{"compound": "Be-doped AlP (F-43m, 6.25% of Al sites substituted, 1.5×10²¹ cm⁻³)", "system": "periodic dopants in the neutral charge state, lattice vectors of the r2SCAN-relaxed undoped host, spin-orbit effects omitted", "method": "LAK on r2SCAN geometries", "remark": "not checked against measurements", "Fermi level position below the VBM in a rigid-band model of the undoped host with the same number of holes [eV]": 0.206, "Fermi-level density of states N(E_F) for the same number of holes in rigid host bands [per eV per cm³]": 1.1e+22}